{"formula": "AlGa3Te2SeS", "case": "sheet", "xc": "revPBE+D3", "remark": "doubtful", "VBM depth below vacuum [eV]": 4.64}
{"formula": "CoNiSe4 (cobalt nickel selenide)", "sg": "P2/m, #10", "case": "(110) surface, 5.8 Å film", "xc": "DFT-PBEsol", "E_vac − E_F [eV]": 4.91}